Calculated properties

surface reaction CH3C(a) → CH2C(a) + H(a) on the N termination of ε-TaN(10-11); harmonic transition-state theory on r²SCAN+rVV10//rev-vdW-DF2 (remark: the same calculation in rev-vdW-DF2 missed its lab check on barriers; the barrier may be too low, as DFT didn't follow the whole path; the saddle is mainly another motion than the bond's breaking); log10(kf/s⁻¹) at 200 °C: 4.1; log10(kf/s⁻¹) at 300 °C: 5.6; log10(kf/s⁻¹) at 400 °C: 6.6; log10 of the site-normalized backward rate constant in s⁻¹ at unit coverages, 300 °C: 2.1
breakdown of CH2CH already adsorbed on molybdenum (321) into CH2* and CH*; harmonic transition-state theory on r²SCAN+rVV10//rev-vdW-DF2 (remark: the same calculation in rev-vdW-DF2 missed its lab check on barriers; the barrier may be too low, as DFT didn't follow the whole path); log10(kf/s⁻¹) at 200 °C: 4.9; log10(kf/s⁻¹) at 300 °C: 6.5; log10(kf/s⁻¹) at 400 °C: 7.6; log10 of the site-normalized backward rate constant in s⁻¹ at unit coverages, 300 °C: 3.3
the reaction COOH* → CO* + OH* on Si-terminated CoSi2(111); harmonic transition-state theory on r²SCAN+rVV10//rev-vdW-DF2 (remark: the same calculation in rev-vdW-DF2 missed its lab check on barriers); log10(kf/s⁻¹) at 200 °C: 4.6; log10(kf/s⁻¹) at 300 °C: 6.1; log10(kf/s⁻¹) at 400 °C: 7.2; log10 of the site-normalized backward rate constant in s⁻¹ at unit coverages, 300 °C: -3.3
decomposition of surface-bound CH2OH to surface-bound HCHO and hydrogen adatom on Cu(111); harmonic transition-state theory on r²SCAN+rVV10//rev-vdW-DF2 (remark: the same calculation in rev-vdW-DF2 missed its lab check on barriers); log10(kf/s⁻¹) at 200 °C: 3.5; log10(kf/s⁻¹) at 300 °C: 5.3; log10(kf/s⁻¹) at 400 °C: 6.5; log10 of the site-normalized backward rate constant in s⁻¹ at unit coverages, 300 °C: 3.5
reaction Ru(C2H5)Cp(CO)2* → RuCp(CO)2* + C2H5* on Ru(0001) precovered with 1.9 (Cp) per nm², surface cell area 1.59 nm²; harmonic transition-state theory on RPBE//rev-vdW-DF2 (remark: may be too fast, as any rise to the separated fragments isn't counted; the reactant is unbound in this method, so this means little); log10(kf/s⁻¹) at 200 °C: 3.0; log10(kf/s⁻¹) at 300 °C: 4.7; log10(kf/s⁻¹) at 400 °C: 5.9
reaction Mo((CH3)3CNH)(NH)* → Mo((CH3)3CN)(NH)* + H* on Mo/N-terminated β-Mo2N(001); harmonic transition-state theory on r²SCAN+rVV10//rev-vdW-DF2 (remark: the same calculation in rev-vdW-DF2 missed its lab check on barriers; the barrier may be too low, as DFT didn't follow the whole path); log10(kf/s⁻¹) at 200 °C: 5.9; log10(kf/s⁻¹) at 300 °C: 7.2; log10(kf/s⁻¹) at 400 °C: 8.1
CHCHCCCH2CHC + O → CCHCH2CCCHC + OH reaction with all species adsorbed on Ir(111); harmonic transition-state theory on RPBE//rev-vdW-DF2 (remark: a much lower path may exist); log10(kf/s⁻¹) at 200 °C, per site at unit coverages: -3.7; log10(kf/s⁻¹) at 300 °C, per site at unit coverages: -0.7; log10(kf/s⁻¹) at 400 °C, per site at unit coverages: 1.4; log10 of the site-normalized backward rate constant in s⁻¹ at unit coverages, 300 °C: 3.4
the reaction Ti(N(CH3)2)2Cp(NH)* → Ti(N(CH3)2)2(Cp)* + NH* on N/Ti-terminated TiN(100); harmonic transition-state theory on RPBE//rev-vdW-DF2 (remark: only an estimate, as no saddle converged); log10(kf/s⁻¹) at 200 °C: -6.1; log10(kf/s⁻¹) at 300 °C: -2.9; log10(kf/s⁻¹) at 400 °C: -0.6; log10 of the site-normalized backward rate constant in s⁻¹ at unit coverages, 300 °C: 2.0
decomposition of surface-bound CCHCHCHCO to surface-bound CCHCCHCO and hydrogen adatom on Co(0001); harmonic transition-state theory on optB88-vdW//rev-vdW-DF2 (remark: the same calculation in rev-vdW-DF2 missed its lab check on barriers); log10(kf/s⁻¹) at 200 °C: 7.7; log10(kf/s⁻¹) at 300 °C: 8.7; log10(kf/s⁻¹) at 400 °C: 9.4; log10 of the site-normalized backward rate constant in s⁻¹ at unit coverages, 300 °C: 8.5
the reaction SiCl2CH3* → CH3* + SiCl2* on Si-terminated TaSi2(10-12); harmonic transition-state theory on r²SCAN+rVV10//rev-vdW-DF2 (remark: the same calculation in rev-vdW-DF2 missed its lab check on barriers); log10(kf/s⁻¹) at 200 °C: 4.5; log10(kf/s⁻¹) at 300 °C: 5.9; log10(kf/s⁻¹) at 400 °C: 6.8; log10 of the site-normalized backward rate constant in s⁻¹ at unit coverages, 300 °C: 5.9
decomposition of surface-bound CH3CHCH2 to surface-bound CH3CHCH and hydrogen adatom on Ni(111); harmonic transition-state theory on RPBE//rev-vdW-DF2; log10(kf/s⁻¹) at 200 °C: 8.0; log10(kf/s⁻¹) at 300 °C: 8.9; log10(kf/s⁻¹) at 400 °C: 9.6; log10 of the site-normalized backward rate constant in s⁻¹ at unit coverages, 300 °C: 8.0; log10 of the reactive sticking coefficient at 300 °C: -8.2
Ru(CH3CH(CH2)CH3)Cl3(ad) → Ru(CH3C(CH2)CH3)Cl3(ad) + H(ad) (RuAl(100) slab, Al termination); harmonic transition-state theory on optB88-vdW//rev-vdW-DF2 (remark: the same calculation in rev-vdW-DF2 missed its lab check on barriers; the barrier may be too low, as DFT didn't follow the whole path); log10(kf/s⁻¹) at 200 °C: 8.7; log10(kf/s⁻¹) at 300 °C: 9.4; log10(kf/s⁻¹) at 400 °C: 9.9; log10 of the site-normalized backward rate constant in s⁻¹ at unit coverages, 300 °C: 7.9
splitting of surface-bound CH3C into surface-bound CH2C and one hydrogen adatom on the silicon/titanium-terminated (131) face of C54 TiSi2 (a-axis shortest, c-axis longest); harmonic transition-state theory on RPBE//rev-vdW-DF2; log10(kf/s⁻¹) at 200 °C: 7.3; log10(kf/s⁻¹) at 300 °C: 8.3; log10(kf/s⁻¹) at 400 °C: 8.9; log10 of the site-normalized backward rate constant in s⁻¹ at unit coverages, 300 °C: 9.6
Al(CH3CH(CH2)CH3)2* + TiBr4* → Al(CH3CH(CH2)CH3)2Br* + TiBr3* on the Al-terminated γ-TiAl(110) surface; harmonic transition-state theory on optB88-vdW//rev-vdW-DF2 (remark: the same calculation in rev-vdW-DF2 missed its lab check on barriers; the program warned about an electronic state; close to its periodic image, so may depend on the cell's size; a lower minimum lies just before the saddle); log10(kf/s⁻¹) at 200 °C, per site at unit coverages: 10.3; log10(kf/s⁻¹) at 300 °C, per site at unit coverages: 10.8; log10(kf/s⁻¹) at 400 °C, per site at unit coverages: 11.0
surface reaction cyclo[CCH(O)CH2CH2CCHCHCH](ads) → cyclo[C(O)CCHCHCHCCH2CH2](ads) + H(ads) on Rh(211); harmonic transition-state theory on rev-vdW-DF2 (remark: this method missed its lab check on barriers); log10(kf/s⁻¹) at 200 °C: 9.2; log10(kf/s⁻¹) at 300 °C: 10.0; log10(kf/s⁻¹) at 400 °C: 10.6; log10 of the site-normalized backward rate constant in s⁻¹ at unit coverages, 300 °C: 6.1
SiHBr_ads → SiBr_ads + H_ads on silicon-terminated tetragonal WSi2(112); harmonic transition-state theory on RPBE//rev-vdW-DF2 (remark: the surface itself rearranges; the barrier may be too low, as DFT didn't follow the whole path); log10(kf/s⁻¹) at 200 °C: 6.9; log10(kf/s⁻¹) at 300 °C: 7.9; log10(kf/s⁻¹) at 400 °C: 8.7